Simulation summary

the gas-phase dissociative ionization e⁻ + Me2S → SMe + CH3⁺ + 2 e⁻, parent molecule: dimethyl sulfide by ωB97M-V//ωB97X-D3(BJ) (remark: not checked against measurements) → reaction threshold energy from thermochemistry at 0 K 12.85 eV